Calculated properties

Formula & Symmetry & System & Functional & Remark & ²⁹Si Fermi contact term [MHz] & ²⁹Si dipolar hyperfine coupling T (A∥ = a_iso + 2T) [MHz] \\
\hline
4H-silicon carbide & - & B-on-C substitution next to a P-on-C substitution, 4H polytype, charge +1, spin 1/2, on the quasi-cubic site of C and the quasi-cubic site of C, about C1 symmetry, nucleus: Si with 4 C at 1.88 to 1.90 Å, 4.76 Å from the atom with the most spin & PBEsol on HSE06 geometries & the isotropic part lacks core polarization & -5.70 & -2.66 \\
β-silicon nitride & - & Pd-on-Si substitution, charge +1, spin 1/2, about Cs symmetry, nucleus: Si with 4 N at 1.71 to 1.75 Å, 3.13 Å from the atom with the most spin & r²SCAN on HSE06 geometries & the isotropic part lacks core polarization & -5.94 & -1.28 \\
HfSiO4 & I41/amd & Ti on Hf's site next to a vacancy of Si, charge -3, spin 1/2, about Cs symmetry, nucleus: Si with 4 O at 1.62 to 1.63 Å, 3.72 Å from the atom with the most spin & DD-PBE0 on HSE06 geometries & the isotropic part lacks core polarization & -26.6 & -2.88 \\
diamond cubic silicon & Fd-3m, no. 227 & substitutional In dopant next to Cr at an interstitial site, charge +1, spin 2, about Cs symmetry, nucleus: Si with 3 Si at 2.34 to 2.37 Å, 1 In at 2.58 Å and 1 Cr at 2.85 Å, 2.85 Å from the atom with the most spin & r²SCAN on HSE06 geometries & the isotropic part lacks core polarization & -4.85 & -2.18 \\
α-quartz silicon dioxide & - & K at an interstitial site, charge 0, spin 1/2, about C1 symmetry, nucleus: Si with 4 O at 1.68 to 1.75 Å, with the most spin & r²SCAN on HSE06 geometries & this charge is never the stable one; the isotropic part lacks core polarization & -1150 & -42.9 \\